Calculated properties

## InCdWF6 in P312, #149
MS-PBEl results
remark: doubtful: it relaxed to a cell whose proportions differ from the given one's by over 8%
near-Fermi-level density of states (DOS, window half-width ≈ 0.2 eV): 1.629 states/eV per atom